harmonic transition-state theory on optB88-vdW//rev-vdW-DF2 gives the surface reaction Mo(HCl)(NH)(ads) → Mo(NH)(ads) + HCl(ads) on Mo/N-terminated β-Mo2N(001) (remark: the same calculation in rev-vdW-DF2 missed its lab check on barriers) a log10 kf(200 °C) in s⁻¹ of 9.2, a log10 kf(300 °C) in s⁻¹ of 9.7 and a log10 kf(400 °C) in s⁻¹ of 10.2.

r²SCAN+rVV10 gives the band of the O-C stretch of CH bonded to two C and O (mixed with the C-C stretch of CH3 bonded to C; one mode per cell) at the reacting site after the step AlMe2(OiPr) → AlMe(OiPr)* + Me* on Mo(110) with no preadsorbed species (cell covering 1.1 square nanometres) (remark: the product may have lower forms) a d_avg of the bonds involved in the stretching mode of 1.462 angstrom, a longitudinal interatomic force constant (Cartesian IFC) of the bond of 10.6 eV/Å² and a relative contribution of the named vibration to the band of 46 %.